Computed values

## Si-Si bond-cleavage reaction of Si(OH)3-SiH2PH2 with HF2⁻ in aqueous medium (P-doped Si cluster model), 3 further explicit waters, etchant at 1 mol/L, associative path
ωB97M-V/SMD//B3LYP-D4 results
remark: this method missed its lab check; the change with temperature is unreliable
Gibbs free energy barrier at 80 °C (largest rise from the reactants or any preceding minimum): 64.6 kJ mol⁻¹
lg(k/s⁻¹) per bond from Eyring theory at 80 °C and c(etchant) = 1 mol/L: 3.3